When OH⁻-mediated Si–N bond breaking with N(CH3)4⁺ participation in the SiCN model compound Si(CH3)3-NHSiH3 in water (microsolvated by 3 additional H2O, c(preassociated etchant) = 1 mol/L, associative path) is calculated with r2SCAN-D4/SMD//B3LYP-D4 (remark: this method missed its lab check), the free energy of the pre-reaction complex with respect to the isolated reactants at 25 °C is 26.7 kJ/mol, the Gibbs free energy of the first transition state (Si-O bond formation) relative to the separated reactants at 25 °C is 81.8 kJ/mol, the ΔG(separated reactants → intermediate adduct) at 25 °C is 78.0 kJ/mol, the ΔG(TS2, Si–N cleavage + H transfer) vs. separated reactants at 25 °C is 85.2 kJ/mol and the Gibbs free energy change from the separated reactants to the product complex at 25 °C is -23.3 kJ/mol.